Computed values

According to r2SCAN, the neutral titanium vacancy in tetragonal HfTiN2 [I4_1/amd, tetragonal] (Ti-rich) has a defect formation energy (no ionic relaxation) of 2.85 eV and a variation of the total magnetic moment of 0.0 μ_B.